{"compound": "the reaction HCOOH* → CHOH* + O* on Mo(110) precovered with 1.1 PhMe per nm²", "system": "1.75 nm² cell", "method": "harmonic transition-state theory on RPBE//rev-vdW-DF2", "log10 of the forward rate constant in s⁻¹ at 200 °C": 7.7, "log10 of the forward rate constant in s⁻¹ at 300 °C": 8.7, "log10 of the forward rate constant in s⁻¹ at 400 °C": 9.4, "log10 of the reverse rate constant in s⁻¹ at 300 °C, per site at unit coverages": -2.1}
{"compound": "CF₃C(O)CHC(CF)O* → CF₂C(O)CHC(CF)O* + F* on θ-CuAl₂(101) (Al/Cu-terminated)", "method": "harmonic transition-state theory on RPBE//rev-vdW-DF2", "log10 of the forward rate constant in s⁻¹ at 200 °C": 4.2, "log10 of the forward rate constant in s⁻¹ at 300 °C": 5.7, "log10 of the forward rate constant in s⁻¹ at 400 °C": 6.8, "log10 of the reverse rate constant in s⁻¹ at 300 °C, per site at unit coverages": 1.9}
{"compound": "the reaction Ni(tmeda)Cl* → Ni(tmeda)* + Cl* on Al-terminated Ni2Al3(10-11)", "system": "tmeda: tetramethylethylenediamine", "method": "harmonic transition-state theory on r²SCAN+rVV10//rev-vdW-DF2", "remark": "the same calculation in rev-vdW-DF2 missed its lab check on barriers", "log10 of the forward rate constant in s⁻¹ at 200 °C": 9.5, "log10 of the forward rate constant in s⁻¹ at 300 °C": 10.1, "log10 of the forward rate constant in s⁻¹ at 400 °C": 10.5, "log10 of the reverse rate constant in s⁻¹ at 300 °C, per site at unit coverages": 10.8}
{"compound": "decomposition of surface-bound CC(O)CCHO to surface-bound CC(O)CCO and hydrogen adatom on Ir(100)", "method": "harmonic transition-state theory on r²SCAN+rVV10//rev-vdW-DF2", "remark": "the same calculation in rev-vdW-DF2 missed its lab check on barriers", "log10 of the forward rate constant in s⁻¹ at 200 °C": 2.8, "log10 of the forward rate constant in s⁻¹ at 300 °C": 4.7, "log10 of the forward rate constant in s⁻¹ at 400 °C": 6.0, "log10 of the reverse rate constant in s⁻¹ at 300 °C, per site at unit coverages": 4.3}
{"compound": "N₂O* → NO* + N* on Ru(0001) precovered with 2.9 PF₃/nm²", "system": "1.02 nm² cell", "method": "harmonic transition-state theory on rev-vdW-DF2", "remark": "this method missed its lab check on clean surfaces' barriers", "log10 of the forward rate constant in s⁻¹ at 200 °C": 12.0, "log10 of the forward rate constant in s⁻¹ at 300 °C": 12.2, "log10 of the forward rate constant in s⁻¹ at 400 °C": 12.3, "log10 of the reverse rate constant in s⁻¹ at 300 °C, per site at unit coverages": -6.7, "log10 of the probability of reaction per impinging gas molecule at 300 °C, provided the layer does not block it": 0.0}
{"compound": "reaction Co(EtCp)2* + H* → Co(EtCp)* + EtCpH* on Co/Si-terminated CoSi2(110)", "system": "EtCpH: 1-ethylcyclopentadiene", "method": "harmonic transition-state theory on rev-vdW-DF2", "remark": "this method missed its lab check on barriers; DFT didn't follow the whole path", "log10 of the forward rate constant in site⁻¹ s⁻¹ at 200 °C and unit coverages": -3.8, "log10 of the forward rate constant in site⁻¹ s⁻¹ at 300 °C and unit coverages": -0.9, "log10 of the forward rate constant in site⁻¹ s⁻¹ at 400 °C and unit coverages": 1.1, "log10 of the reverse rate constant in s⁻¹ at 300 °C, per site at unit coverages": -14.7}
{"compound": "the reaction Rh(EtCp)(cod)* → Rh(cyclo[CCH2CH2CHCHCH2CH2CH])(EtCp)* + H* on Rh(211) precovered with 1.1 (EtCp) per nm²", "system": "1.78 nm² cell, cod: 1,5-cyclooctadiene", "method": "harmonic transition-state theory on RPBE//rev-vdW-DF2", "remark": "an adsorbate's ring lies on the surface, and has nearly left its metal; DFT didn't follow the whole path; may be too fast, as any rise to the separated fragments isn't counted; the reactant is unbound in this method, so this means little", "log10 of the forward rate constant in s⁻¹ at 200 °C": -2.9, "log10 of the forward rate constant in s⁻¹ at 300 °C": -0.3, "log10 of the forward rate constant in s⁻¹ at 400 °C": 1.6}
{"compound": "reaction Co(Me-amd)2* → Co(CH3NC(CH3)NCH2)(Me-amd)* + H* on Co/Si-terminated CoSi(100) precovered with 20.5 Co per nm²", "system": "1.56 nm² cell, Me-amd: N,N'-dimethylacetamidinate", "method": "harmonic transition-state theory on rev-vdW-DF2", "remark": "this method missed its lab check on clean surfaces' barriers; may be too fast, as any rise to the separated fragments isn't counted", "log10 of the forward rate constant in s⁻¹ at 200 °C": 5.4, "log10 of the forward rate constant in s⁻¹ at 300 °C": 6.6, "log10 of the forward rate constant in s⁻¹ at 400 °C": 7.5, "base-10 logarithm of the reactive sticking coefficient at 300 °C": 0.0}
{"compound": "reaction Al(CH3CH(CH2)CH3)2(N(CH3)2)* → Al(CH3CH(CH2)CH3)(N(CH3)2)* + CH3CH(CH2)CH3* on Al-terminated D023-ZrAl3(110)", "method": "harmonic transition-state theory on r²SCAN+rVV10//rev-vdW-DF2", "remark": "the same calculation in rev-vdW-DF2 missed its lab check on barriers; no saddle was found on the path", "log10 of the forward rate constant in s⁻¹ at 200 °C": 11.9, "log10 of the forward rate constant in s⁻¹ at 300 °C": 12.1, "log10 of the forward rate constant in s⁻¹ at 400 °C": 12.2, "log10 of the reverse rate constant in s⁻¹ at 300 °C, per site at unit coverages": 7.6, "base-10 logarithm of the reactive sticking coefficient at 300 °C": 0.0}
{"compound": "bond-breaking step Si(CH₃)₃* → Si(CH₃)₂* + CH₃* on η2-CuAl(001) (b < c < a) terminated in Al/Cu", "method": "harmonic transition-state theory on RPBE//rev-vdW-DF2", "log10 of the forward rate constant in s⁻¹ at 200 °C": 2.3, "log10 of the forward rate constant in s⁻¹ at 300 °C": 4.1, "log10 of the forward rate constant in s⁻¹ at 400 °C": 5.4, "log10 of the reverse rate constant in s⁻¹ at 300 °C, per site at unit coverages": 3.1}
{"compound": "reaction cyclo[CH(SiI₂)CHCHCHCH]* → cyclo[CH(SiI)CHCHCHCH]* + I* on Mo/Si-terminated tetragonal MoSi₂(110)", "method": "harmonic transition-state theory on r²SCAN+rVV10//rev-vdW-DF2", "remark": "the same calculation in rev-vdW-DF2 missed its lab check on barriers; the saddle has no imaginary mode on a rigid slab", "log10 of the forward rate constant in s⁻¹ at 200 °C": 6.5, "log10 of the forward rate constant in s⁻¹ at 300 °C": 7.5, "log10 of the forward rate constant in s⁻¹ at 400 °C": 8.2, "log10 of the reverse rate constant in s⁻¹ at 300 °C, per site at unit coverages": 5.8}
{"compound": "the reaction AlCpI2* → AlI2* + (Cp)* on Al-terminated NiAl(100)", "method": "harmonic transition-state theory on optB88-vdW//rev-vdW-DF2", "remark": "the same calculation in rev-vdW-DF2 missed its lab check on barriers; an adsorbate's ring lies on the surface, and has nearly left its metal", "log10 of the forward rate constant in s⁻¹ at 200 °C": 11.8, "log10 of the forward rate constant in s⁻¹ at 300 °C": 12.1, "log10 of the forward rate constant in s⁻¹ at 400 °C": 12.4}